Crystal; Symmetry; Case; Theory; Remark; Result
the aqueous equilibrium [Hg(H2O)6]²⁺ + C2H3N3 ⇌ [Hg(C2H3N3)(H2O)5]²⁺ + H2O; -; ligand, in any protonation state: 1,2,4-triazole; ωB97M-V/C-PCM//B3LYP-D4 with no outer waters; the same calculation in ωB97M-V/SMD missed its lab check; binding constant expressed as log10 K at 25 °C 5.6
3C-SiC; F-43m; oxygen-vacancy pair (O_C–V_Si), 3C polytype, 0 charge state, S = 1, approximately C_3v symmetry; DD-PBE0 on HSE06 geometries; "such values missed their lab check; not corrected for spin contamination"; "DSS 1908 MHz; absolute value of the rhombic ZFS parameter E (spin-spin part) 0.00 MHz"
a-InGaZnO4 (cooling rate 270 K/ps); -; "O atom (bonded to 1 In, 1 Ga and 2 Zn; 3.06 Å from the defect) at an O vacancy holding one H (charge +1; as H on metal; the missing O was bonded to 1 In and 2 Zn; nearest metals Zn at 1.8 Å, In at 2.2 Å, Zn at 2.3 Å, In at 2.8 Å and Ga at 3.1 Å)"; LAK on r2SCAN geometries; "such values missed their lab check; a learned potential made the glass; includes a lasting rearrangement of the glass"; ¹⁷O quadrupolar coupling constant C_Q 1.90 MHz
barium-doped tetragonal ZrO2 (space group P42/nmc) with Ba on 9.38% of its cation sites and compensating vacancies on 4.69% of its O sites; -; fully relaxed, single Zr29Ba3O61 SQS; r2SCAN+rVV10; "this method missed its lab check; the tetragonal cell is distorted, and is tetragonal only on average"; "average low-frequency dielectric constant at constant strain 30.1; lowest principal clamped static permittivity ε^S 25.8; intermediate principal static dielectric constant at constant strain 30.1; largest principal static εr at constant strain 34.4"
transition state of the gas-phase reaction Si(CH3)3(N(CH3)2) + Si(O)(OSiH3)3 → Si(CH2)(CH3)2(N(CH3)2) + Si(OH)(OSiH3)3; -; "doublet path; second reactant: a molecular model of a non-bridging oxygen, which is an Si-O radical; surface modeled: silica"; ωB97X-D3(BJ); -; "unsigned imaginary frequency νi 388 cm⁻¹; overall charge on the first reactant's atoms by Hirshfeld (stockholder) partitioning 0.17 e; total spin population on the atoms of the first reactant 0.32"
neutral Bi atom interacting with a second neutral Bi atom in vacuum; -; lowest-lying state found, central collision (b = 0), energy in the centre-of-mass frame; scalar-relativistic Hartree-Fock; not checked against measurements; "internuclear separation at closest approach for E = 1000 eV 0.838 Å; internuclear separation at closest approach for E = 3000 eV 0.621 Å"
the gas-phase oxidative addition Rh(acac)(CO) + NH3 → RhH(acac)(NH2)(CO); -; acac: acetylacetonate; PW6B95-D3(BJ)//ωB97X-D3(BJ); the same calculation in ωB97M-V missed its lab check on activation energies; enthalpy of the singlet transition state relative to the separated reactants at 298 K 5.1 kJ/mol
sapphire (Al2O3); -; antimony-on-aluminum substitution (Sb_Al), neutral defects at 1e20 cm⁻³; PBEsol (partly with r2SCAN force constants) + T-matrix and Boltzmann transport; the same calculation in r2SCAN missed its lab check; "⟨τph-def⁻¹⟩ at 2 THz (mass difference only) 1.4 ns⁻¹; ⟨τph-def⁻¹⟩ at 3 THz (mass difference only) 13 ns⁻¹; ⟨τph-def⁻¹⟩ at 4 THz (mass difference only) 140 ns⁻¹; ⟨τph-def⁻¹⟩ at 6 THz (mass difference only) 120 ns⁻¹; ⟨τph-def⁻¹⟩ at 8 THz (mass difference only) 72 ns⁻¹; ⟨τph-def⁻¹⟩ at 12 THz (mass difference only) 39 ns⁻¹"
rearranged OH-bearing amorphous SiO2 surface at an adsorbed HF coverage of 5.5 nm⁻²; -; simulation cell with a 1.45 nm² cross-section parallel to the surface; rev-vdW-DF2//r2SCAN+rVV10; "a rebuilt layer, which a real surface needn't reach; one patch of a glass that a learned potential made"; ΔV_vac relative to the unmodified surface, referenced to the bulk-like potential in the slab interior 0.51 eV
Tl–Bi pair (neutral atoms, isolated); -; lowest-energy electronic state found; scalar-relativistic r2SCAN; -; "HOMO energy at 1 Å -2.32 eV; HOMO energy at 1.1 Å -4.29 eV; HOMO energy at 1.2 Å -6.14 eV; HOMO energy at 1.3 Å -6.69 eV; HOMO energy at 1.4 Å -6.29 eV; HOMO energy at 1.5 Å -6.01 eV"
perovskite BaCeO3; -; stress-free, space group Pnma, pseudocubic axes a ≤ b ≤ c; PBEsol on r2SCAN+rVV10 geometries; not checked against measurements; "mean Z*aa(O) -2.73 e; mean Born charge of oxygen in the b direction -2.77 e; average c-axis Born charge of oxygen -2.77 e"
gaseous BFCl⁺; -; singlet, cation of: chlorofluoroboron; ωB97X-D3(BJ); -; "Hirshfeld charge on B 0.64 e; Hirshfeld charge on F 0.04 e; Hirshfeld charge on Cl 0.32 e"